MnFe₂Co₂ (space group Fmmm, orthorhombic) by MACE-MPA-0 (machine-learned potential) (remark: doubtful: it relaxed to a cell whose proportions differ from the given one's by over 8%) -> incompressibility 158 GPa
W2GeSiO8 (space group Cmm2) by PET-OMat-S (machine-learned potential) -> incompressibility 224 GPa
SnCdGe₂P₄ (space group Cm, monoclinic) by PET-OMat-S (machine-learned potential) -> incompressibility 37 GPa
InAlTe2 (space group R-3m) by PET-MAD-S 1.6 (machine-learned potential) -> incompressibility 40 GPa
In3PAsBi (space group Imm2) by MACE-MPA-0 (machine-learned potential) -> incompressibility 49 GPa
SrHfNi2Sb2 (space group R3m) by MACE-MPA-0 (machine-learned potential) -> incompressibility 64 GPa
Co₂AuCu₃Sn₆ (space group P312, trigonal) by MACE-MPA-0 (machine-learned potential) -> incompressibility 82 GPa
MoSeTe (space group P6₃mc, hexagonal) by rev-vdW-DF2 -> incompressibility 44 GPa
Li₅MoNAs₂ (space group P4/mmm, tetragonal) by PBEsol -> incompressibility 79 GPa
α-tungsten by CHGNet 0.3.0 (machine-learned potential) -> incompressibility 264 GPa [lab value: bulk modulus 323.2 GPa (298 K, isothermal)]
MnFePt (space group Fmm2, orthorhombic) by MACE-MPA-0 (machine-learned potential) -> incompressibility 125 GPa
half-Heusler LuPtBi (space group F-43m) by PBE -> incompressibility 92 GPa